Q: What does DFT-PBEsol give for orthorhombic NaOH (Cmc21, no. 36)?
A: The largest longitudinal piezoelectric stress coefficient is 0.33 C/m², the largest longitudinal piezoelectric strain coefficient is 13.7 pC/N, the largest longitudinal piezoelectric voltage coefficient is 109.6 mV m/N, the largest piezoelectric shear coefficient is 21.9 pC/N, the hydrostatic piezoelectric coefficient is 2.4 pC/N and the largest coupling of a longitudinal thickness vibration is 1.7 %.